crystal  symmetry  system  functional  remark  surface energy [J/m2]
CaScGaO4  Pnma  (111) surface  DFT (r2SCAN)  -  1.45
UCo2B2(110) surface  I4/mmm  no spin  DFT (PBEsol)  -  2.66
HfNi2Si2  I4/mmm  (103) surface, no spin  DFT (r2SCAN)  -  1.79
Ni2Ga2Ge(10-12) surface  P63/mmc  no spin  DFT (r2SCAN)  -  1.04
BiCuBr4  P4122  (100) surface  DFT (r2SCAN)  -  0.16
Ti6N7(20-1) surface  Cm  -  DFT (r2SCAN)  -  1.57
GaSn2Bi(001) surface  I-42d  -  RPBE  -  0.31
La5YIr3(10-1) surface  Cm  -  DFT (r2SCAN)  -  0.53
Cu3PaTe4(311) surface  P-43m  -  r2SCAN+rVV10  may be polar  0.45
Li6CuAl2(11-23) surface  R-3m  -  DFT (r2SCAN)  -  0.77
K2MgHg2S4(031) surface  Ibam  -  r2SCAN+rVV10  -  0.38
Ta3B2(100) surface  P4/mbm  -  DFT (r2SCAN)  -  3.55
Gd3YO6(11-23) surface  R-3  -  DFT (r2SCAN)  -  1.29
Hf3SnN2(10-11) surface  P63/mmc  -  DFT (r2SCAN)  -  1.63
HfPtGe  P63mc  (0001) surface  DFT (r2SCAN)  may be polar  1.61
CuGeSbTe(0001) surface  R3m  -  r2SCAN+rVV10  -  0.43